Calculations on Te at the Se position in Hf₂SnS₅Se (P3m1) (substituted fraction x = 1/4) with rev-vdW-DF2 yield a ΔE_sub of 0.91 eV.

Calculations on Pb substituting for Sn in SnSi4 (Imm2) (1 in 10) with r²SCAN+rVV10 yield a ΔE_sub of 0.68 eV.

With r2SCAN, we obtain for Ga at the Zn position in copper zinc oxide (Cu₂ZnO₄) (I4₁/amd) (substituted fraction x = 1/4) (remark: not the ground state) a ΔE_sub of -1.58 eV.

With PET-OMat-S (machine-learned potential), we obtain for Cu substituting for Mg (site 1 of 5) in Mg15Y (P-6m2) (1 in 45) a ΔE_sub of 0.35 eV.

Calculations on Sc at the Mo position (site 2 of 2) in tungsten titanium molybdenum sulfide (WTiMo₂S₈) (Pmm2) (substituted fraction x = 1/4) with HSE06+D3(BJ) (remark: doubtful: it includes the strain energy of another functional's geometry) yield a ΔE_sub of -0.53 eV.

Calculations on Ti at the Nb position in Nb-Ir compound NbIr (P4/mmm) (substituted fraction x = 1/16) with PBEsol yield a ΔE_sub of -0.42 eV.

With PBEsol, we obtain for Sn at the Bi position in Na-Bi compound NaBi₂ (Fd3̄m) (substituted fraction x = 1/16) (remark: doubtful) a ΔE_sub of 0.27 eV.

With WC, we obtain for Y at the La position (11-fold site) in La-Ni-Cu compound La₅Ni₅Cu₂ (C2/m) (substituted fraction x = 1/15) (remark: doubtful: it includes the strain energy of another functional's geometry) a ΔE_sub of -0.38 eV.

Calculations on Bi at the Te position (next to 1 V and 2 Zr) in zirconium vanadium telluride (Zr₃VTe₈) (R3̄m) (substituted fraction x = 1/16) with LDA (remark: doubtful: it includes the strain energy of another functional's geometry) yield a ΔE_sub of 1.29 eV.

With PBEsol, we obtain for C at the N position (site 3 of 3) in Ga₂NAs (Pm) (substituted fraction x = 1/6) a ΔE_sub of 1.32 eV.

Calculations on Zn at the Ta position in double perovskite strontium aluminum tantalate (substituted fraction x = 1/4) with PBEsol yield a ΔE_sub of 11.25 eV.

With MACE-MPA-0 (machine-learned potential), we obtain for Zr at the Ta position (next to 12 Co, 3 Ta and 1 W) in ordered TaW₀.₅Mo₀.₅Co₄ (P3m1) (substituted fraction x = 1/6) a ΔE_sub of -0.04 eV.

With PET-OMat-S (machine-learned potential), we obtain for Pt at the Cu position in yttrium gold copper silicide (Y₂AuCuSi₂) (P6̄m2) (substituted fraction x = 1/4) a ΔE_sub of -1.48 eV.

With r²SCAN+D3(BJ), we obtain for Br at the O position (site 3 of 4) in strontium bismuth oxide (SrBi₂O₄) (C2/m) (substituted fraction x = 1/16) a ΔE_sub of 2.51 eV.

With PET-OMAD-S (machine-learned potential), we obtain for Se at the Ge position in argutite (germania) (substituted fraction x = 1/16) a ΔE_sub of 4.51 eV.

With PBEsol, we obtain for Zn at the Sn position (next to 6 In and 6 Sn) in In-Sn compound In₇Sn₅ (Pmm2) (substituted fraction x = 1/15) a ΔE_sub of 0.40 eV.

Calculations on Cu at the Ni position in zirconium nickel silicide (ZrNiSi) (P4/nmm) (substituted fraction x = 1/8) with SOGGA yield a ΔE_sub of 0.64 eV.

Calculations on Si at the As position (site 6 of 6) in indium gallium aluminum arsenide (InGa₃Al₂As₆) (P1) (substituted fraction x = 1/12) with rSCAN (remark: doubtful: it includes the strain energy of another functional's geometry) yield a ΔE_sub of 2.14 eV.

With PBEsol, we obtain for As at the P position in titanium nickel phosphide (TiNi₄P₂) (P4₂/mnm) (substituted fraction x = 1/8) a ΔE_sub of 1.13 eV.

Calculations on Na at the K position in orthorhombic potassium niobate (substituted fraction x = 1/6) with PBEsol yield a ΔE_sub of 0.31 eV.

Calculations on Cd substituting for Al in Sc2GaAlN4 (P2/m) (1 in 4) with LDA (remark: doubtful: it includes the strain energy of another functional's geometry) yield a ΔE_sub of 5.54 eV.

With PET-OMat-S (machine-learned potential), we obtain for Ir at the Hf position in rock salt hafnium carbide (substituted fraction x = 1/16) a ΔE_sub of 4.12 eV.

Calculations on Mn at the Ge position in stannite Cu₂ZnGeTe₄ (substituted fraction x = 1/4) with r²SCAN+rVV10 yield a ΔE_sub of -0.56 eV.

With HSE06, we obtain for Sb at the Sn position in ordered Sn₀.₂₅Ge₀.₂₅Si₀.₅O₂ (P2/m) (substituted fraction x = 1/4) (remark: doubtful: it includes the strain energy of another functional's geometry) a ΔE_sub of 3.12 eV.